## (100) tetragonal InPdZr₆ surface [I4/mmm, tetragonal], film 4.4 angstroms in thickness
HSE12s results
remark: doubtful: it includes the strain energy of another functional's geometry
surface energy γ: 1.5 J/m2

## (110) tetragonal ordered Ba₀.₅Sr₀.₅Te surface [P4/mmm, tetragonal], film 6.8 angstroms in thickness
MS0 results
surface energy γ: 0.3 J/m2

## (101) Ruddlesden-Popper Fe₂Sr₃O₆ surface, film 11.2 angstroms in thickness
AM05 results
remark: not the ground state; doubtful: it includes the strain energy of another functional's geometry
surface energy γ: 0.9 J/m2

## (112̄0) rhombohedral ScO surface [R3̄m, rhombohedral], film 6.6 angstroms in thickness
DFT-PBEsol results
surface energy γ: 1.1 J/m2

## (110) tetragonal Al₅Ti₄ surface [I4/mmm, tetragonal], film 12.2 angstroms in thickness
DFT (r2SCAN) results
surface energy γ: 2.0 J/m2

## (100) monoclinic In₇Au₂Sr₃ surface [C2/m, monoclinic], film 15.0 angstroms in thickness
DFT-PBEsol results
surface energy γ: 0.7 J/m2

## Sc3Cu [Pnma], (100) surface, 9.2 Å film
DFT (r2SCAN) results
surface energy γ: 1.4 J/m2

## (100) tetragonal AlCuPd₂ surface [I4/mmm, tetragonal], film 12.0 angstroms in thickness
DFT-PBEsol results
surface energy γ: 1.8 J/m2

## (112̄0) trigonal PtSrBa surface [P3m1, trigonal], film 11.0 angstroms in thickness
hybrid DFT (HSE06) results
remark: doubtful: it includes the strain energy of another functional's geometry
surface energy γ: 0.5 J/m2

## Cs2HgF6 [Fm-3m], (110) surface, 12.8 Å film
mBEEF results
remark: doubtful: it includes the strain energy of another functional's geometry
surface energy γ: 0.2 J/m2

## (010) monoclinic AlCa₂GeAs surface [P2₁/m, monoclinic], film 16.9 angstroms in thickness
PBEsol+D3(BJ) results
remark: doubtful: it includes the strain energy of another functional's geometry
surface energy γ: 1.2 J/m2

## (100) tetragonal CoRhP surface [P4/nmm, tetragonal], film 8.8 angstroms in thickness
DFT (r2SCAN) results
surface energy γ: 2.2 J/m2

## (100) tetragonal ordered MgS₀.₈Se₀.₂ surface [I4/mmm, tetragonal], film 5.6 angstroms in thickness
SG4 results
surface energy γ: 1.1 J/m2

## (100) monoclinic AlAg surface [C2/m, monoclinic], film 8.2 angstroms in thickness
r2SCAN+D3(BJ)+SOC results
remark: doubtful: it includes the strain energy of another functional's geometry
surface energy γ: 1.4 J/m2

## (0001) rhombohedral Bi₈AuNi₃ surface [R3̄, rhombohedral], film 11.2 angstroms in thickness
HISS results
remark: doubtful: it includes the strain energy of another functional's geometry
surface energy γ: 0.8 J/m2

## (101̄1) hexagonal Ni₆VGe₆ surface [P6/mmm, hexagonal], film 3.8 angstroms in thickness
r2SCAN+rVV10 results
remark: doubtful: it includes the strain energy of another functional's geometry
surface energy γ: 1.6 J/m2

## (110) monoclinic Ta₂Zr₄C₅ surface [C2/m, monoclinic], film 9.3 angstroms in thickness
MS0 results
remark: doubtful: it includes the strain energy of another functional's geometry
surface energy γ: 2.7 J/m2

## (110) orthorhombic Pd₂B surface [Pnnm, orthorhombic], film 3.5 angstroms in thickness
vdW-DF results
remark: doubtful: it includes the strain energy of another functional's geometry
surface energy γ: 1.2 J/m2

## (101̄0) hexagonal IrRu₃ surface [P6₃/mmc, hexagonal], film 9.3 angstroms in thickness
DFT-PBEsol results
surface energy γ: 3.4 J/m2

## (112̄0) rhombohedral CuAg₆ surface [R3̄, rhombohedral], film 11.2 angstroms in thickness
DFT (LDA) results
remark: doubtful: it includes the strain energy of another functional's geometry
surface energy γ: 1.6 J/m2

## (010) monoclinic In₂F₃ surface [C2/m, monoclinic], film 8.6 angstroms in thickness
hybrid DFT (HSE06) results
surface energy γ: 0.2 J/m2

## Tl2MnSnTe4 [I-42m], (100) surface, 4.2 Å film
MACE-MPA-0 (machine-learned potential) results
remark: not the ground state
surface energy γ: 0.1 J/m2

## Fe4Pt5Ni4 [I4/m], (101) surface, 3.4 Å film
EAM (force field) results
surface energy γ: 2.8 J/m2

## K2TlPO4 [Imm2], (100) surface, 14.2 Å film
r2SCAN+D4 results
surface energy γ: 0.6 J/m2

## Ti4CuGaN2 [P-6m2], (11-20) surface, 5.9 Å film
PET-OMat-S (machine-learned potential) results
surface energy γ: 2.0 J/m2

## Sc2Rh3Ga [P-3m1], (10-10) surface, 11.4 Å film
rMS-RPBEl results
remark: doubtful: it includes the strain energy of another functional's geometry
surface energy γ: 2.0 J/m2

## Pt2Pd [I4/mmm], (110) surface, 3.9 Å film
r2SCAN+D3(BJ)-ATM results
surface energy γ: 2.3 J/m2

## Zr4CN3 [P4/mmm], (110) surface, 4.6 Å film
DFT (LDA) results
remark: doubtful: it includes the strain energy of another functional's geometry
surface energy γ: 2.0 J/m2

## (001) orthorhombic TcUC₂ surface [Pnma, orthorhombic], film 11.0 angstroms in thickness
hybrid DFT (HSE06) results
remark: doubtful: it includes the strain energy of another functional's geometry
surface energy γ: 2.9 J/m2

## (101) tetragonal Sn₃La₆O₂ surface [I4/mmm, tetragonal], film 14.3 angstroms in thickness
SevenNet-0 (machine-learned potential) results
surface energy γ: 0.6 J/m2

## Cu2CoBr4 [I-42m], (101) surface, 4.9 Å film
DFT (r2SCAN) results
surface energy γ: 0.1 J/m2

## (010) orthorhombic NiTaGe surface [Pnma, orthorhombic], film 5.6 angstroms in thickness
PET-OMat-S (machine-learned potential) results
surface energy γ: 2.2 J/m2